Computed values

| crystal | space group | case | theory | remark | yttrium-89 principal hyperfine coupling closest to zero [MHz] | intermediate-magnitude principal value of the ⁸⁹Y hyperfine tensor [MHz] | ⁸⁹Y hyperfine A-tensor eigenvalue of largest magnitude [MHz] |
|---|---|---|---|---|---|---|---|
| cubic Y2O3 | Ia-3 | Co on Y's site, charge -2, spin 1, on the Y site with 6 O at a mean 2.28 Å, about C1 symmetry, nucleus: Y with 6 O at 2.23 to 2.36 Å, 3.27 Å from the atom with the most spin | DFT-HSE06 | hardly checked against measurements for such a metal; the isotropic part lacks core polarization | 2.91 | 3.02 | 4.20 |